## tantalum triselenide [P2₁/m], gold substituting for tantalum (site 1 of 2), 1/12 substitution
rVV10 results
density of states within about 0.4 eV of the Fermi energy: 0.289 states/eV per atom

## WTaS₄ [P-6m2], neutral sulfur vacancy (next to 3 W), 24-atom supercell
optB88-vdW results
density of states within about 0.4 eV of the Fermi energy: 0.437 states/eV per atom

## Al3NAsSb [Cm]
HSE06 results
density of states within about 0.4 eV of the Fermi energy: 0.138 states/eV per atom

## In₂PtMg₆ [P31m]
r2SCAN results
density of states within about 0.4 eV of the Fermi energy: 0.339 states/eV per atom

## layered perovskite VSr₂O₄, copper substituting for vanadium, 1/5 substitution
PBEsol results
density of states within about 0.4 eV of the Fermi energy: 0.357 states/eV per atom
spin polarization near EF: 15.94 %
cell spin magnetic moment: 2.017 μB
maximum atom-resolved spin moment: 0.430 μB

## BiMg₈ [I4/mmm]
r2SCAN results
density of states within about 0.4 eV of the Fermi energy: 0.376 states/eV per atom

## MoTa₂ [I4/mmm], neutral hydrogen at an interstitial site, 27-atom supercell
BLYP results
density of states within about 0.4 eV of the Fermi energy: 0.838 states/eV per atom

## In₂Pt [Fm-3m]
r2SCAN results
density of states within about 0.4 eV of the Fermi energy: 0.404 states/eV per atom